Simulation summary

Compound; Symmetry; System; Functional; Remark; Result
Si2Cl6 adsorbed on bare Ta(110); -; coverage 0.81 per nm², intact; r2SCAN+rVV10; at best metastable, as a reacted form is lower in r2SCAN+rVV10; "E_def,surf 0.08 eV; deformation energy of the adsorbate 0.12 eV; interaction energy of the deformed adsorbate and surface -0.81 eV; nonlocal correlation contribution to the adsorption energy (dispersion) -0.60 eV"
an extra O atom in amorphous Mo2C; -; in one cell, at the most stable site, with nearby atoms Mo 2.05, Mo 2.05, Mo 2.06, Mo 2.06, Mo 2.25 Å away; DFT-r2SCAN; a learned potential made the glass; "lowest of the three O vibrational frequencies with host atoms fixed 428 1/cm; intermediate of the three vibrational eigenfrequencies of the O atom in a static host 571 1/cm; highest of the three local vibrational mode (LVM) frequencies of O in the frozen host 573 1/cm"
surface decomposition of CH2CHC* to CHCHC* + H* on the Al termination of RuAl(100); -; -; optB88-vdW//rev-vdW-DF2; not checked against measurements; reaction energy for separately adsorbed reactants and products 0.29 eV
the gas-phase reaction Al(CH3CH(CH3)O)(CH3)2 + Si(OH)(CH3)(OSiH3)2 → Al(OSi(CH3)(OSiH3)2)(CH3CH(CH3)O)(CH3) + CH4; -; "second reactant: a molecular model of a silanol beside a methyl; surface modeled: a low-k organosilicate"; PW6B95-D3(BJ)//ωB97X-D3(BJ); "not checked against measurements; the new group bends back onto the metal, which a surface may not allow"; reaction enthalpy ΔHr (298 K) -192.0 kJ/mol
β-Si3N4(0001) with surface densities of 6.0 nm⁻² for NH2 and 6.0 nm⁻² for NH; -; "band of the N-H stretch of hydrogen-bonded NH2 bonded to two Si (the higher in wavenumber of 2 such; one mode per cell) at the reacting site before the step N-MoF5* + N2H4 → N-MoF4(NHNH2)* + HF (earlier: MoF6 binds at N-H and loses F as HF; one surface proton had also moved), 1.5 nm² cell"; rev-vdW-DF2; -; average interatomic distance in the bonds that stretch 1.056 Å
wurtzite AlN with Mg on 8.33% of the cation sites and Hf on 8.33% of the cation sites; -; (0001) film at +3% biaxial strain, one quasi-random Al40Mg4Hf4N48 cell; r2SCAN+rVV10; not checked against measurements; longitudinal sound velocity v33^D 8.52 km/s
Al; Fm-3m; interstitial O at the coherent twin boundary on (111); r2SCAN (VASP); -; "net atomic charge of O from Bader analysis, lowest-energy site in the fault -1.9 e; closest oxygen–aluminum contact at the energetically preferred site inside the fault 1.865 Å; Bader charge on O in the bulk-like region far from the fault -1.9 e; shortest O–Al bond length far from the fault 1.864 Å; relaxation volume at a bulk-like site far from the fault plane 9.4 Å^3"
TaN; P-6m2, #187; WC-type structure, in tension along [0001], other stresses relaxed; RPBE; past the first instability in r2SCAN; "Cauchy stress at 17.5% tensile strain 85.0 GPa; Cauchy stress at 20% tensile strain 91.3 GPa; Cauchy stress at 22.5% tensile strain 96.5 GPa; Cauchy stress at 25% tensile strain 100.5 GPa; Cauchy stress at 27.5% tensile strain 103.3 GPa; Cauchy stress at 30% tensile strain 104.8 GPa"
bare Co(0001) versus amorphous SiO2 with 4.1 OH per nm²; -; "initial uptake of HfCl4 after the inhibitor ethanol (100 Pa; a full layer wherever it stays), precursor at 10 Pa"; transition-state theory on rev-vdW-DF2//r2SCAN+rVV10 (no better than guessing on published processes); "this method missed its lab check on sticking probabilities; first steps on ideal surfaces, not a film's selectivity; one patch of a glass that a learned potential made; the limits are for a further step that takes 1 s or no time; the slab has a lower form; this approach missed its lab check on selectivity; uptake on Co(0001) is rough"; "lower bound on log10(r_uptake on Co(0001) / r_uptake on SiO2) at 150 °C -11.9; lower bound on log10(r_uptake on Co(0001) / r_uptake on SiO2) at 250 °C -12.4; lower bound on log10(r_uptake on Co(0001) / r_uptake on SiO2) at 350 °C -12.3; upper bound on log10 of the uptake-rate ratio, Co(0001) to SiO2, at 150 °C -9.0; upper bound on log10 of the uptake-rate ratio, Co(0001) to SiO2, at 250 °C -7.7; upper bound on log10 of the uptake-rate ratio, Co(0001) to SiO2, at 350 °C -6.5"
wurtzite AlN; P63mc; vacancy of Al next to a vacancy of N, charge +3, spin 3/2, about Cs symmetry, nucleus: Al with 4 N at 1.87 to 1.89 Å, 1.89 Å from the atom with the most spin, mean of 2 alike, the lower in isotropic coupling's size of 2 such; r2SCAN on HSE06 geometries; "a state with opposed spins is lower; the ground state is unsure"; "quadrupole coupling constant CQ(²⁷Al) 2.98 MHz; net spin within the atom's Voronoi cell -0.002 electrons"
O at a Σ3(110) twist GB in bcc Mo; -; one solute atom per 0.84 nm²; DFT-PBEsol; only its sign in r2SCAN was checked against measurements; Rice-Wang change in cleavage work per impurity atom (negative when embrittling), impurity at its minimum-energy site on either cleaved surface -2.63 eV
CoSi2; Fm-3m; off-center H on Co's site; DFT-PBEsol; not checked against measurements; "formation energy relative to the most stable H site in the extreme Co-rich limit, where a native defect has zero formation energy 1.01 eV; formation energy relative to the most stable H site in the extreme Si-rich limit, where a native defect has zero formation energy 0.16 eV; E_f − E_f,min for H sites at mid-range chemical potentials 0.59 eV"
C replacing one S atom in isolated 1L pentagonal PdS2; -; -; DFT-HSE06; "a hybrid suits the metal reservoir poorly; not checked against measurements"; formation energy when neutral (from graphite and α-S) 2.77 eV
Si(001)-(2×1) with H on the surrounding sites and one Sn atom in the nearest non-bonded equivalent top-layer site; -; reaction Cl* + H* → HCl(g) (recombinative desorption) at the two atoms of one dimer (Si-Cl and Si-H), 2.36 nm² cell; rev-vdW-DF2//r2SCAN+rVV10; "r2SCAN+rVV10 missed its lab check on barriers; no saddle was found"; Ea 2.81 eV
cleavage of the Ga(NCO)2–NCO bond in gas-phase Ga(NCO)3; -; -; B2GP-PLYP-D3(BJ)//ωB97X-D3(BJ); not checked against measurements; BDE at 0 K 4.35 eV
pristine (010) facet of Pnma NiSi (smallest lattice constant b); -; F atom (bonded to Si of the surface) of reacted SiF4 (split into F3Si (on Si) and F (on Si)), coverage 0.89 per nm²; r2SCAN ΔSCF on r2SCAN+rVV10 geometries; "not checked against measurements; the thin slab distorts; the surface is metastable, as it has a lower form; other products may be lower"; "ΔBE(F 1s) vs. F bonded to Si in SiF4(g) (adsorbate-free surface work function Φ added) -4.78 eV; initial-state F 1s chemical shift referenced to Si-bonded F in the free SiF4 molecule, after adding the surface's pre-adsorption work function -1.11 eV; core-hole screening part of the F 1s CLS relative to F bonded to Si in an isolated SiF4 molecule, with the pre-adsorption surface work function added to the binding energy -3.67 eV"